Simulation summary

Task: estimate the HSE06 result for the (11-20) surface of NaAcPo2 (R-3m) (4.8 Å film).
Answer: theoretical VBM–CBM gap 2.6 eV

Q: What does r2SCAN give for a Pb dopant on a Bi site in BaSrBiSbO6 (R3) (1 of 4 replaced)?
A: The lattice parameter along the a axis is 6.046 Å, the c lattice constant is 14.46 Å, the average distance from the dopant site to its 6 nearest neighbors is 2.327 Å and the volume change per atom is -0.203 %.

Task: estimate the LDA result for the (100) facet of YPd2Zn4 (P42/mnm) (11.0 Å thick).
Answer: theoretical VBM–CBM gap 0.0 eV

Task: estimate the PET-OMAD-S (machine-learned potential) result for La2AuAl6Ge4 (R-3m).
Answer: stiffness matrix element C44 36.67 GPa, ν_VRH 0.330, isotropic aggregate V_P 4.505 km/s, v_t (polycrystal) 2.269 km/s and θ_D^el 274.4 K

Task: estimate the HSE06 result for Ba4Pd4Li3AgZn4 (R3m).
Answer: theoretical VBM–CBM gap 0.0 eV

Task: estimate the HSE06 result for the neutral O interstitial in In3Ga3P4As2 (Pmm2) (24-atom supercell).
Answer: theoretical maximum gap around the Fermi energy 1.410 eV and theoretical highest occupied to lowest unoccupied eigenvalue gap 1.410 eV

Q: What does PBEsol give for the (010) facet of Hf2S3 (C2/m) (15.9 Å thick)?
A: The work function is 4.1 eV.

Task: estimate the vdW-DF-cx result for the (110) surface of Nb2Ru3In (P4/mmm) (4.5 Å film) (remark: doubtful: it includes the strain energy of another functional's geometry).
Answer: γ_surf 2.2 J/m^2

Q: What does PBEsol give for MgCdZn3Te5 (Cm)?
A: The electron band mass is 0.10 m₀.

Q: What does r2SCAN give for the (11-20) facet of Ca4N2ClI (R-3m) (3.7 Å thick)?
A: The electron affinity χ is 1.5 eV.

Q: What does PBEsol give for Ti7Al (Fm-3m)?
A: The electronic DOS in a window of about ±0.4 eV centered on the Fermi energy is 1.465 states/eV per atom.

Task: estimate the PBEsol result for InAl2P2Sb (P3m1).
Answer: lowest optical phonon frequency at Γ (imaginary shown as negative) 40.29 cm^-1

Task: estimate the HSE06 result for a Ge dopant on a Mg site in MgVO3 (Cmcm) (1 of 8 replaced).
Answer: theoretical maximum gap around the Fermi energy 3.199 eV, theoretical highest occupied to lowest unoccupied eigenvalue gap 3.199 eV, total spin moment m_s of the cell 8 μB and maximum local spin moment 0.813 μB

Task: estimate the PBEsol result for Ca substituting for Ti in TiCu2Al (Fm-3m) (1 in 8).
Answer: ΔE_sub 0.7 eV

Q: What does EAM (force field) give for TiAgCuAl (P4mm)?
A: The stiffness matrix element C44 is 47.85 GPa, the ν_VRH is 0.359, the isotropic aggregate V_P is 4.765 km/s, the v_t (polycrystal) is 2.234 km/s and the θ_D^el is 296.3 K.

Q: What does optPBE-vdW give for the (010) facet of Mg2Nb2O7 (C2/m) (8.7 Å thick)?
A: The VBM depth below vacuum is 7.3 eV.

Q: What does vdW-DF-cx give for Ge substituting for Sn in kesterite Cu2ZnSnSe4 (I-4) (1 in 4)?
A: The theoretical maximum gap around the Fermi energy is 0.472 eV.
Measurements on undoped Cu2ZnSnSe4 (kesterite, I-4) find a band gap of 1.05 eV (300 K, direct).

Q: What does PBEsol+SOC give for the (110) surface of MgCo3Al2 (P4/mmm) (4.0 Å film)?
A: The magnetic moment is 0.6 μB per atom.

Task: estimate the mBEEF result for the (11-20) facet of BaRhO6I (P312) (5.2 Å thick) (remark: doubtful: it includes the strain energy of another functional's geometry).
Answer: γ_surf 0.7 J/m^2

Q: What does r²SCAN+rVV10 give for a neutral N vacancy defect (next to 3 Cr and 3 V) in CrV2WN4 (P-6m2) (32-atom cell, chemical potentials of the pure elements)?
A: The E_form is 2.3 eV.

Q: What does r2SCAN give for MgSnN2 (Pna21)?
A: The direction-averaged hole mass m_h (harmonic mean) is 0.470 m₀.

Q: What does HSE06 give for a neutral K vacancy defect (12-fold site) in K8Na3Tl13 (R-3m) (24-atom cell, chemical potentials of the pure elements) (remark: doubtful: it includes the strain energy of another functional's geometry)?
A: The E_form is 0.7 eV.

Q: What does r2SCAN give for Ti2W2Co3PtSi8 (C2/m) (remark: doubtful: the cell and its end members may not have kept one structure)?
A: The excess enthalpy over a mechanical mixture of P2/m TiWPt2Si4 and P2/m TiWCo2Si4 is 8.576 meV atom⁻¹.

Q: What does r²SCAN+SOC give for the (110) facet of MgHfPtPd (F-43m) (9.1 Å thick) (remark: doubtful)?
A: The electronic DOS in a window of about ±0.2 eV centered on the Fermi energy is 0.588 states/eV per atom.